formula & symmetry & functional & energy of formation [eV/atom] \\
\hline
VIn₂Cd₄Li₅S₁₂ & P-4 & DFT-r2SCAN & -1.04 \\
V₃Mg₅O₈ & Cmcm & r2SCAN+U & -2.69 \\
TaNF₂ & Pbca & r2SCAN+rVV10 & -2.61 \\
SbB2CO6 & P1 & r2SCAN+rVV10 & -1.91 \\